Computed values

r2SCAN molecular dynamics predicts that the recoil ejection of Mo from the surface of initially clean Mo(110) with 4.8 S atoms added per nm² (kick along the outward normal to the Mo atom, which has 10 Mo-Mo and 1 Mo-S bonds to the surface and lies 1.83 Å below the highest atom, 0.84 nm² cell at 0 K, one trajectory after a recoil of 7.765 eV) has a greatest force pulling the Mo back of 2.94 eV/Å, a rise of the Mo at the greatest force of 0.56 Å, an angle of its flight from the normal (as the Mo comes clear) of 32 degrees, a kinetic energy of its lateral motion (as the Mo comes clear) of 0.08 eV, a kinetic energy of the slab (as the Mo comes clear) of 0.43 eV and a largest displacement in the slab (as the Mo comes clear) of 0.41 Å.